DFT results

* wurtzite ZnO (space group P63mc), In on Zn's site next to a vacancy of Zn, charge -1: r²SCAN Bader charge of O (one atom 1.5 Å from the defect's centre) -1.23 e, Bader charge of O (one atom 1.9 Å from the defect's centre) -1.26 e, Bader charge of O (mean over 2 atoms 2.8 Å from the defect's centre) -1.27 e, Bader charge of Zn (mean over 2 atoms 2.9 Å from the defect's centre) 1.26 e, Bader charge of O (mean over 2 atoms 3.2 Å from the defect's centre) -1.24 e, Bader charge of O (one atom 3.5 Å from the defect's centre) -1.28 e
* hydroxylated monoclinic ZrO2(-111) surface (4.5 bridging OH/nm²), surface O atom (bonded to 2 H and Zr; accepting an H bond from O, donating an H bond to O; 0.7 Å above the adsorbate-free surface's top heavy atom) beside reacted H2O2 (split into HO2 (on Zr) and H (on O)), adsorption density 0.75 nm⁻²: r²SCAN on r²SCAN+rVV10 geometries (remark: other products may be lower) Bader charge of O (ground state) -1.31 e, Bader charge of O (with the core hole, counting its charge) -0.82 e
* pristine α-Al2O3(0001), O atom (bonded to C; one of 3 alike) of intact adsorbed W(CO)6, adsorption density 0.73 nm⁻²: r²SCAN on r²SCAN+rVV10 geometries (remark: less sure, as electrons probably drifted into a level that the hole pulls down) Bader charge of O (with the core hole, counting its charge) -0.66 e, adsorbate's gain of Bader electrons with the core hole (which overstates the charge transfer) 0.24
* baddeleyite-type hafnium oxide, O self-interstitial next to Ti at the Hf position, defect charge of +2: r²SCAN Bader charge of O (one atom 1.1 Å from the defect's centre) -0.14 e, Bader charge of O (mean over 2 atoms 1.5 Å from the defect's centre) -0.67 e, Bader charge of O (one atom 2.1 Å from the defect's centre) -1.29 e, Bader charge of O (one atom 2.3 Å from the defect's centre) -1.31 e, Bader charge of O (one atom 2.4 Å from the defect's centre) -1.24 e, Bader charge of O (one atom 2.8 Å from the defect's centre) -1.28 e
* clean (010) surface of β-Ga2O3, surface O atom (bonded to 3 Ga; 1.7 Å below the surface's top heavy atom; one of 8 alike): r²SCAN on r²SCAN+rVV10 geometries (remark: the surface is metastable, as it has a lower form) Bader charge of O (ground state) -1.30 e, Bader charge of O (with the core hole, counting its charge) -0.80 e, range of the initial-state O 1s shifts over the like atoms (highest less lowest) 0.29 eV
* zircon-type ZrSiO4, Zr monovacancy, defect charge of -2: r²SCAN Bader charge of O (one atom 1.9 Å from the defect's centre) -0.79 e, Bader charge of O (mean over 3 atoms 2.2 Å from the defect's centre) -1.44 e, Bader charge of O (one atom 2.3 Å from the defect's centre) -0.85 e, Bader charge of O (one atom 2.4 Å from the defect's centre) -1.43 e, Bader charge of O (one atom 2.5 Å from the defect's centre) -1.45 e, Bader charge of O (one atom 2.6 Å from the defect's centre) -1.46 e
* bare Cu(111), O atom (bonded to C and Si, and to Cu of the surface) of intact adsorbed SiMe3(OMe), coverage 1.14 per nm²: r²SCAN on r²SCAN+rVV10 geometries Bader charge of O (ground state) -1.38 e, Bader charge of O (with the core hole, counting its charge) -0.82 e, adsorbate's gain of Bader electrons with the core hole (which overstates the charge transfer) 0.29
* stack of HfO2 (monoclinic, (010) orientation) between TiN(001) electrodes with its oxygen content raised by 7.5 atoms/nm², O atom (bonded to 2 Ti at 2.05 to 2.14 Å and 2 Hf at 2.17 to 2.18 Å; 2.1 Å into the monoclinic HfO2(010) from the electrode's outer plane) in a stack: r²SCAN (remark: one small model of the interface) Bader charge of O (ground state) -1.26 e, gain of electrons on the atom with a core hole (in the bands within about 1 eV of the Fermi level) 0.00
* α-quartz SiO2 (space group P3221), Sn on Si's site next to interstitial Cu, charge +1, atom: O with 1 Si at 1.65 Å, 1 Cu at 1.89 Å and 1 Sn at 1.99 Å, 1.9 Å from the defect: r²SCAN Bader charge of O (ground state) -1.43 e, change in the Bader charge of O (from the perfect crystal) 0.20 e
* an extra O atom in amorphous Ta36Si14N50, in one cell, at the most stable site, with nearby atoms Ta 2.10, Ta 2.12, Ta 2.13, N 2.36, Ta 2.42 Å away: r²SCAN (remark: a learned potential made the glass) Bader charge of O -1.25 e, rough partial volume of O 0.0 Å³, largest displacement of a host atom (one of N) 1.11 Å
* bare, unpassivated (100) MgO, surface O atom (bonded to 4 Mg, and to W of the adsorbate; 0.5 Å above the adsorbate-free surface's top heavy atom) beside intact adsorbed WF6, adsorption density 0.71 nm⁻²: r²SCAN on r²SCAN+rVV10 geometries (remark: a bond of the surface opens; less sure, as electrons probably drifted into a level that the hole pulls down) Bader charge of O (with the core hole, counting its charge) -0.83 e
* bare rutile SnO2(110), surface O atom (bonded to 3 Sn, and to Hf of the adsorbate; 1.3 Å below the adsorbate-free surface's top heavy atom) beside the adsorbed product of the step HfCl4 → HfCl3* + Cl*, coverage 0.78 per nm²: r²SCAN on r²SCAN+rVV10 geometries (remark: the product may have lower forms) Bader charge of O (ground state) -1.31 e, Bader charge of O (with the core hole, counting its charge) -0.83 e
* cubic indium oxide, O self-interstitial next to Zr at the In position, q = +1, 6-fold coordinated In site, host In–O bond lengths 2.13–2.23 Å: r²SCAN Bader charge of O (one atom 3.1 Å from the defect's centre) -1.32 e, Bader charge of In (one atom 3.2 Å from the defect's centre) 1.95 e, Bader charge of In (one atom 3.4 Å from the defect's centre) 1.94 e, Bader charge of O (one atom 3.5 Å from the defect's centre) -1.28 e, Bader charge of O (mean over 2 atoms 3.6 Å from the defect's centre) -1.27 e, Bader charge of In (one atom 3.6 Å from the defect's centre) 1.95 e
* Mo(110) with half a monolayer of O adsorbed at three-fold hollows in a (2×1) pattern, O atom (bonded to H and C; donating an H bond to O) of intact adsorbed CF3COOH, adsorption density 0.89 nm⁻²: r²SCAN on r²SCAN+rVV10 geometries (remark: at best metastable, as a reacted form is lower) Bader charge of O (ground state) -1.19 e, Bader charge of O (with the core hole, counting its charge) -0.73 e, adsorbate's gain of Bader electrons with the core hole (which overstates the charge transfer) 0.75
* amorphous SiO2 layer between (001)-oriented TiN electrodes with an additional 1.7 oxygen atoms per square nanometre, O atom (bonded to 2 Si at 1.62 to 1.71 Å with an angle of 96°; 2.5 Å from the defect's centre; 3.8 Å into the amorphous SiO2 from the electrode's outer plane) at interstitial H (2.0 Å into the amorphous SiO2 from the electrode's outer plane) in a stack: r²SCAN (remark: one small model of the interface) Bader charge of O (ground state) -1.65 e, gain of electrons on the atom with a core hole (in the bands within about 1 eV of the Fermi level) 0.00
* A-lanthanum oxide, Si at the La position, charge +1, atom: O with 1 Si at 1.65 Å and 3 La at 2.66 to 2.81 Å, 1.6 Å from the defect: r²SCAN Bader charge of O (ground state) -1.56 e, change in the Bader charge of O (from the perfect crystal) -0.20 e